Computed values

Q: What does r²SCAN+U+rVV10 give for Cs3Mo2Br9 (P63/mmc, No. 194)?
A: The mean atomic spin moment of molybdenum including its induced spin density is 3 μB.